compound	space group	system	theory	result
tungsten	Pm3̄n, No. 223	substitutional Fe (12-fold site), site fraction 1/32	r2SCAN meta-GGA	substitution energy E_sub 0.5 eV
Y₂NiZn₇	P4̄m2, No. 115	neutral vacant Zn site (site 5 of 5), 30-atom supercell	TM	DOS near EF (about ±0.4 eV) 0.598 states/eV per atom
FeCo₂Pt	I4̄m2, No. 119	-	DFT (PBEsol)	magnetic moment 1.6 μB/atom
Hf2ZnIn	P4/mmm	(110) surface, 6.4 Å film	DFT-LDA	DOS near EF (about ±0.2 eV) 1.077 states/eV per atom
CdZnO2	Cmc21	(010) surface, 19.0 Å film	BEEF-vdW	IP 5.6 eV
SrNiSnPb2	I4mm	-	PET-OMat-S (machine-learned potential)	elastic tensor component C44 7.27 GPa; Γ-point frequency of the computational cell's topmost phonon branch 203.6 1/cm; ΔH_mix relative to SrNiPb₃ (I4mm) and SrNiSn₃ (I4mm) 11.68 meV per atom; Poisson's ratio (Hill) 0.373; polycrystalline longitudinal sound velocity 2.793 km s⁻¹; transverse wave speed cT in a polycrystalline solid 1.258 km s⁻¹
GaAlSSe₂ (010) surface	Cc, No. 9	17.2 Å slab	r2SCAN meta-GGA	IP 6.2 eV
Rb₂SrSn₂Se₄ (010) surface	C2/m, No. 12	8.4 Å slab	r2SCAN meta-GGA	IP 4.3 eV